Calculations on a Nb2Mg2O7(0 1 0) slab (C2/m) (13.1 Å slab) with N12-SX yield an IP of 8.12 eV. With HSE, we obtain for Zn2SeTe (Cm) a computed max. energy gap near E_F of 2.078 eV and a computed highest occupied to lowest unoccupied eigenvalue gap of 2.078 eV. In the lab, ZnSe0.5Te0.5 (alloy, F-43m) shows a band gap of 2.12 eV.